First-principles data

[r²SCAN] MnCo3Ge2 [P-3m1]: magnetization M = 1.04 Bohr magnetons per atom
[r²SCAN] Cu3Y3Sb4 [I-43d]: volume = 21.9 Å³/atom
[QSGW] Bi2SrO6 [P-31m]: QSGW direct band gap = 4.50 eV
[HSE06] SiSe [Pnma]: theoretical band gap = 0.44 eV
[r2SCAN+U] Fe7Ca2O11 [C2/m]: maximum atomic magnetic moment μ_max = 3.88 Bohr magnetons, saturation magnetization = 0.00 T, E(lowest non-FM order) − E(FM) = -89 meV per magnetic atom
[GGA-PBEsol] Zr3InN2 [P63/mmc]: formation energy from the elements = -1.44 eV atom⁻¹
[GGA-PBEsol] ZrLa3O [Pm-3m]: incompressibility = 69 GPa
[r²SCAN] TcMoB [Cmcm]: magnetization M = 0.00 Bohr magnetons per atom